Q: What does rev-vdW-DF2 give for a sheet of ZrS2?
A: The electron affinity is 5.47 eV.

Q: What does LDA give for a two-dimensional crystal of WSSe (two layers, turned 180°, Se over W) (remark: doubtful)?
A: The electron affinity is 4.79 eV.

Task: estimate the HSE06 result for a two-dimensional crystal of BiSbSeTe$_2$ (two layers, turned 180°, Te over Sb) (remark: doubtful).
Answer: electron affinity 4.27 eV

Task: estimate the rev-vdW-DF2 result for a two-dimensional crystal of GeC (two layers, parallel, C over Ge) (remark: doubtful).
Answer: electron affinity 3.16 eV

Task: estimate the PBE result for a sheet of ZrSeTe (two layers, parallel, Te over a hollow) (remark: doubtful).
Answer: electron affinity 5.06 eV

Task: estimate the LDA result for a sheet of Al2SeS (two layers, parallel, Se over Al) (remark: doubtful).
Answer: electron affinity 4.10 eV

Task: estimate the r2SCAN+rVV10 result for a two-dimensional crystal of InTe.
Answer: electron affinity 3.75 eV

Q: What does r2SCAN give for a two-dimensional crystal of MoS$_2$?
A: The electron affinity is 4.20 eV.

Task: estimate the r2SCAN+D3(BJ) result for a two-dimensional crystal of BiSbSe$_2$Te (two layers, parallel, Se over Bi) (remark: doubtful).
Answer: electron affinity 4.66 eV

Task: estimate the HSEsol result for a two-dimensional crystal of GaInSe$_2$ (remark: doubtful).
Answer: electron affinity 4.06 eV

Task: estimate the optB88-vdW result for a two-dimensional crystal of GaInO$_2$ (two layers, turned 180°, O over O) (remark: doubtful: the smearing may have much effect on the result).
Answer: electron affinity 7.40 eV

Q: What does rVV10 give for a two-dimensional crystal of PbSe (remark: doubtful)?
A: The electron affinity is 4.54 eV.

Q: What does r2SCAN+D3(BJ) give for a two-dimensional crystal of Sb$_2$SeTe$_2$ (two layers, turned 180°, Te over Sb) (remark: doubtful)?
A: The electron affinity is 4.86 eV.

Task: estimate the HSE06@PBE result for a sheet of SnSe2.
Answer: electron affinity 5.00 eV

Task: estimate the r2SCAN+D3(BJ) result for a two-dimensional crystal of GaInSSe (two layers, turned 180°, Se over In) (remark: doubtful).
Answer: electron affinity 4.76 eV

Q: What does rev-vdW-DF2 give for a two-dimensional crystal of WSeTe (two layers, parallel, Se over W) (remark: doubtful)?
A: The electron affinity is 3.43 eV.

Q: What does r2SCAN+rVV10 give for a sheet of Hf2N2IBr (two layers, parallel, I over Hf) (remark: doubtful)?
A: The electron affinity is 4.80 eV.

Task: estimate the r2SCAN+rVV10 result for a two-dimensional crystal of Ge$_2$Sb$_2$S$_5$ (two layers, parallel, S over a deeper S).
Answer: electron affinity 4.79 eV

Task: estimate the PBE+D3(BJ) result for a sheet of MoSe2.
Answer: electron affinity 3.72 eV

Task: estimate the PBE+D3(BJ) result for a two-dimensional crystal of InSe (two layers, parallel, Se over Se).
Answer: electron affinity 4.52 eV

Q: What does optB88-vdW give for a two-dimensional crystal of InS (two layers, parallel, S over In)?
A: The electron affinity is 5.30 eV.

Q: What does rev-vdW-DF2 give for a two-dimensional crystal of Ga$_2$TeSe (two layers, parallel, Te over Se) (remark: doubtful)?
A: The electron affinity is 4.86 eV.

Q: What does SCAN give for a two-dimensional crystal of Bi$_2$S$_3$ (two layers, parallel, S over S)?
A: The electron affinity is 5.29 eV.

Q: What does LDA give for a two-dimensional crystal of ScSbTe$_3$ (two layers, turned 180°, Te over Sb) (remark: doubtful)?
A: The electron affinity is 3.50 eV.